Calculated properties

## α-cristobalite SiO2(101) with 4.9 single silanols per nm², reaction Zr-O-H* + Hf(NMe2)4 → Zr-O-Hf(NMe2)3* + HNMe2 (next cycle's ligand exchange; following O-H* + ZrCl4 → O-ZrCl3* + HCl and then O-ZrCl3* + H2O → O-ZrCl2(OH)* + HCl and then O-ZrCl2(OH)* + H2O → O-ZrCl(OH)2* + HCl and then O-ZrCl(OH)2* + H2O → O-Zr(OH)3* + HCl; the grafted Zr is bonded to one O and one OH of the surface), 1.63 nm² cell
ωB97M-V//r2SCAN+rVV10 results
remark: r2SCAN+rVV10 missed its lab check on barriers; a lower path may exist
activation barrier (from the adsorbed state): 0.27 eV
transition-state energy (relative to the separated reactants): -1.95 eV
reverse barrier (from the adsorbed products): 1.12 eV
overall barrier (largest rise from any state to a later one, desorption included): 1.58 eV

## bare Mo(110) surface, reaction [C5H7O2]* + Hf(NMe2)4 → NMe2* + [C5H7O2]Hf(NMe2)3* (Hf(NMe2)4 = tetrakis(dimethylamido)hafnium) at a full inhibitor layer of acetylacetone (enol) (bound by Hacac → C5H7O2* + ½ H2; 3.3 per nm²), supercell area of 1.54 nm²
rev-vdW-DF2//r2SCAN+rVV10 results
remark: not checked against measurements
reaction energy (from the separated reactants to the adsorbed products): 1.35 eV

## CH3CH2CH2CH2* dissociation to CH3CH2CH2CH* + H* at the (111) surface of nickel
harmonic transition-state theory on rev-vdW-DF2 results
remark: this method missed its lab check on barriers
log10 of the forward rate constant in s⁻¹ (200 °C): 9.2
log10 of the forward rate constant in s⁻¹ (300 °C): 9.9
log10 of the forward rate constant in s⁻¹ (400 °C): 10.4
log10 of the backward rate constant in s⁻¹ (300 °C, per site at unit coverages): 7.4

## organosilicate glass (SiCOH) with one methyl group to three Si (modelled as Si30C10O55H30), reaction Si-CH3 + NH3 → Si-NH2 + CH4 of one molecule with one Si-CH3 bond, at one 1.83 Å bond picked as typical, with the attacked Si bonded to 3 O and 1 C, and the leaving C to 3 H and 1 Si at angles of 110°, 111° and 111° to the bond, at the transition state
r2SCAN+rVV10 results
remark: the glass is a bond-switching model
Bader charge of the attacked Si: 3.18 e
Bader charge of the leaving C: -0.60 e
Bader charge of the molecule's N: -1.49 e
Bader charge of the transferred H: 0.38 e

## SiCl(CH3)3 + BH3 → SiH(CH3)3 + BH2Cl (gas-phase ligand exchange)
ωB97X-D3(BJ) results
activation entropy at 298 K and 1 bar (from separated reactants, singlet path): -144.2 J/(mol K)
zero-point contribution to the activation enthalpy (from separated reactants, singlet path): 14.1 kJ/mol

## tetragonal P42/nmc HfO2 with Al and Ta substituting 6.25% and 6.25% of the cations, respectively, lattice-matched to the polar phase's (001) plane under 0% biaxial strain, own minimum-energy orientation, cation disorder from a single Hf28Al2Ta2O64 SQS
r2SCAN+rVV10 results
remark: not checked against measurements; the tetragonal cell is distorted, and is tetragonal only on average
mean optical permittivity: 4.64

## α-alumina (space group No. 167), iridium incorporated on the aluminum sublattice, neutral defects, 1 × 10²⁰ cm⁻³, 300 K, RTA
r2SCAN + T-matrix and Boltzmann transport results
remark: this method missed its lab check
phonon frequency (below which 50% of the heat is carried): 4.8 THz
phonon mean free path (below which 50% of the heat is carried): 26 nm

## gas-phase ion-pair formation e⁻ + OEt → MeCHO⁺ + H⁻ + e⁻, parent molecule: ethoxyl radical
PBE0-D3(BJ)//ωB97X-D3(BJ) results
remark: not checked against measurements; a structure keeps a stray imaginary mode
thermochemical threshold energy at 0 K: 10.19 eV

## o-hafnium oxide (space group No. 29), boron incorporated on the oxygen sublattice, site 4a, local environment Hf: 3, O: 1, mean bond length at the site 2.21 Å
r2SCAN meta-GGA results
Bader charge of the B atom (defect charge +5): 2.41 e
Bader charge of the B atom (defect charge +3): 1.13 e
Bader charge of the B atom (defect charge +2): 0.57 e
Bader charge of the B atom (defect charge +1): 0.10 e
Bader charge of the B atom (defect charge 0): -0.53 e
Bader charge of the B atom (defect charge -1): -0.88 e

## HCHO(ads) → CH2(ads) + O(ads) on Si-terminated Mo5Si3(110)
rev-vdW-DF2 results
C-O distance in the transition state (breaking bond): 2.15 Å
magnitude of the transition state's imaginary frequency (rigid slab): 373 cm-1
net Bader charge on the adsorbate in the transition state: -1.49 e
zero-point correction to the forward barrier: -0.11 eV

## amorphous InGaZnO4 of low density (5.53 g/cm³), O atom (bonded to 3 In at 2.09 to 2.16 Å), defect-free, quenched sample 3
r2SCAN with semicore states results
remark: such values missed their lab check; a learned potential made the glass
quadrupole coupling C_Q of ¹⁷O: 3.17 MHz

## N2H4* dissociation to NH2NH* and H* on the Mo/N termination of β-Mo2N(001)
RPBE//rev-vdW-DF2 results
activation barrier from the adsorbed reactant: 0.67 eV
energy of the transition state relative to the gas-phase reactant: -0.17 eV

## the reaction RuH(PF3)4* → Ru(PF3)4* + H* on Ru(0001)
RPBE//rev-vdW-DF2 results
remark: a bond is so stretched that an adsorbate may be little more than its pieces; the barrier may be too low, as DFT didn't follow the whole path
activation barrier from the adsorbed reactant: 0.43 eV

## bare Si(100), with buckled dimers (p(2×2)), reacted NbCl5 (split into Cl2Nb (on Si) and 3 × Cl (on Si)), coverage 0.85 per nm²
r2SCAN on r2SCAN+rVV10 geometries results
remark: other products may be lower
shift of the vacuum level by the adsorbate (relative to the adsorbate-free surface): 0.28 eV

## bare TiSi2 (001) substrate (C54 phase), C atom (bonded to 2 H, C and S) of intact adsorbed BuSH, surface coverage 0.64 nm⁻²
PBEsol ΔSCF on r2SCAN+rVV10 geometries results
remark: its lab check passed, but had no case like this; the thin slab distorts; the surface is metastable, as it has a lower form
core-level C 1s binding energy (from the Fermi level, calibrated to one measured line): 285.68 eV

## the superlattice intrinsic stacking fault on (1 1 1) with displacement vector 1/3[-1 -1 2] in L12 Al3Lu
r2SCAN meta-GGA results
excess volume per area: -0.14 Å
shortest Al-Al distance: 2.71 Å
shortest Al-Lu distance: 2.93 Å
shortest Lu-Lu distance: 4.08 Å

## gaseous RuCl2Br2⁻, quartet, anion of: dibromodichlororuthenium
ωB97M-V//ωB97X-D3(BJ) results
electronic energy of the sextet relative to the quartet: 0.15 eV
electronic energy of the doublet relative to the quartet: 0.30 eV

## IrF2* + H* → IrF* + HF* on Ir(111)
rev-vdW-DF2 results
Ir-F distance in the transition state (breaking bond): 2.10 Å
F-H distance in the transition state (forming bond): 1.42 Å
magnitude of the transition state's imaginary frequency (rigid slab): 491 cm-1
net Bader charge on the adsorbate in the transition state: -0.15 e
zero-point correction to the forward barrier: -0.06 eV

## Mo(CO)6 on clean TiN(100), undissociated, 0.86 molecules/nm²
rev-vdW-DF2 results
shortest bond from adsorbate C to surface Ti: 2.16 Å

## oxygen vacancy defect in an amorphous Ta2O5 capacitor with top and bottom TiN(001) electrodes and 5.2 more oxygen atoms per nm², in a-Ta2O5, 4.2 Å from the outermost atomic plane of the electrode at interface 2, coordinated by 2 Ta, 8.6×10¹³ cm⁻²
HSE06 hybrid DFT results
remark: one site in one model; only metastable here; only its sign was checked against measurements
shift of the electron barrier (positive if the effective work function rises): 0.02 eV

## reaction RhCp(CO)* → Rh(CO)* + (Cp)* on Rh(111)
optB88-vdW//rev-vdW-DF2 results
remark: the same calculation in rev-vdW-DF2 missed its lab check; DFT didn't follow the whole path
activation barrier from the adsorbed reactant: 0.61 eV

## amorphous Si3N4 film surface with NH2 and NH site densities of 4.3 and 4.3 nm⁻², respectively, reaction [C4H7O2]* + MoO2Cl2 → Cl* + [C4H7O2]MoO2Cl at a full inhibitor layer of butanoic acid (bound by nPrCOOH + NH2* → C4H7O2* + NH3; 4.3 per nm²), less one molecule per cell,, A = 1.16 nm², P = 10 Pa
transition-state theory on r2SCAN+rVV10 results
remark: not checked against measurements; an unconfirmed saddle; its edge-sharing tetrahedra may be unusually reactive; one patch of a glass that a learned potential made; the slab has a lower form; with estimated vibrations
log10 of the prefactor of the reaction from the adsorbed state in s⁻¹ (400 °C): 13.2
log10 of the rate constant of the reaction from the adsorbed state in s⁻¹ (400 °C): -0.2

## an isolated pair of neutral Fe and Ru atoms, lowest electronic state found, spin-unrestricted
scalar-relativistic r2SCAN results
expectation value of S² (0.25 Å apart): 2.00
expectation value of S² (0.3 Å apart): 0.00
expectation value of S² (0.35 Å apart): 0.00
expectation value of S² (0.4 Å apart): 2.01
expectation value of S² (0.45 Å apart): 2.03
expectation value of S² (0.5 Å apart): 2.01

## interstitial H near the interface of amorphous ZrO2 on amorphous Al2O3, 1.7 Å into the amorphous Al2O3 from interface 1, bonded to 1 O at charge +1, bonded to 1 Al at charge -1
HISS results
remark: one site in one model; the same calculation in HSE06 missed its lab check
transition level above valence band of amorphous ZrO2 (+1/-1): 4.39 eV

## Gd-doped wurtzite AlN with Gd on 33.3% of cation sites, (0001) film, biaxial strain ε = -2%, one Al32Gd16N48 quasirandom cell, lowest-lying unconstrained +P to −P path found, 48 f.u.
HSE06 on r2SCAN+rVV10 geometries results
remark: 4f levels left out
calculated band gap (at the transition state): 3.8 eV

## aqueous cleavage of the Si-O bond of Si(OPO(OH)2)(OSiH3)2-OSiH3 (a cluster model of SiO2) by acid hydrolysis with H3O⁺, with 3 extra explicit water molecules and 1 M etchant, via an associative route
LC-ωPBE-D3(BJ)/SMD//B3LYP-D4 results
remark: this method missed its lab check; the change with temperature is unreliable; probably too high, as the hydronium must stay beside the bond
log10 of the Eyring rate per bond in s⁻¹ (80 °C, 1 mol/L of etchant): 1.0
log10 of the Eyring rate per bond in s⁻¹ (160 °C, 1 mol/L of etchant): 1.0

## tetragonal P42/nmc ZrO2 with Sc and Nb substituting 12.5% and 12.5% of the cations, respectively, fully relaxed Zr24Sc4Nb4O64 supercell, one special quasi-random structure
r2SCAN meta-GGA results
remark: the same calculation in r2SCAN+rVV10 missed its lab check
mean static permittivity (at fixed strain): 50.0
lowest principal static permittivity (at fixed strain): 19.5
middle principal static permittivity (at fixed strain): 58.8
highest principal static permittivity (at fixed strain): 71.8

## Nb(110) with 3.3 F/nm² on the terrace, etch step *NbF2 + *F → NbF3(g) (the Nb is an adatom, and takes F from the terrace), cell area 1.23 nm²
rev-vdW-DF2//r2SCAN+rVV10 results
remark: not checked against measurements; the open-shell product is less sure
overall barrier (largest rise from any state to a later one, desorption included): 4.18 eV

## amorphous phase of In-Ga-Zn-O with 2:1:1 cation stoichiometry, O atom (bonded to 2 In and 1 Zn; 2.73 Å from the defect) at an O vacancy (charge +2; the missing O was bonded to 3 In and 1 Zn; nearest metals In at 2.2 Å, In at 2.2 Å, In at 2.4 Å, Zn at 2.9 Å and In at 3.6 Å)
r2SCAN meta-GGA results
remark: not checked against measurements; a learned potential made the glass; includes a lasting rearrangement of the glass; without the cell's charged background, about 0.2 eV higher per unit of positive charge; with the core hole its sign may differ
initial-state O 1s binding-energy shift (relative to its element's mean in the defect-free film): -0.74 eV
initial-state O 1s binding-energy shift (relative to the same atom without the defect): -0.02 eV

## palladium silicide (Pd2Si) (space group No. 189), off-stoichiometric, +0.2 at.% Si
RPBE + dilute-defect thermodynamics results
remark: the same calculation in r2SCAN missed its lab check on diffusion in compounds; may not be converged with the cell's size; the crystal distorts easily, so it may depend on the cell
effective activation energy at 300 °C of diffusion by the Pd antisite-vacancy pair, formation plus migration (along c): 4.14 eV

## amorphous Ta50N32O18 with one Ta atom replaced by Na, avg. over sites
r2SCAN meta-GGA results
remark: not checked against measurements; a learned potential made the glass; other atoms move most in some hops; some hops don't start from their lowest state; sites were chosen for an easy hop of the host's atom
barrier to hop into a neighbouring Ta vacancy: 0.28 eV
activation energy of the vacancy hop relative to Ta's own (barrier difference less binding): -1.65 eV

## Si3N4 on the polar faces of Al0.25Ga0.75N, N atom (bonded to 3 Si at 1.71 to 1.80 Å; 0.0 Å from the defect's centre; 3.2 Å into the amorphous Si3N4 from the interface at the metal face (0001) of Al0.25Ga0.75N) at an N dangling bond (backed by two Si) (charge -1; 3.2 Å into the amorphous Si3N4 from the interface at the metal face (0001) of Al0.25Ga0.75N) in a stack
PBEsol ΔSCF on HSE06 geometries results
remark: atoms' shifts narrowly missed their lab check; one small model of the interface; the defect has rebonded away from its first site
core-level N 1s binding-energy shift (relative to the same atom without the defect): -0.92 eV
initial-state part of the N 1s shift (relative to the same atom without the defect): -0.60 eV
final-state (screening) part of the N 1s shift (relative to the same atom without the defect): -0.32 eV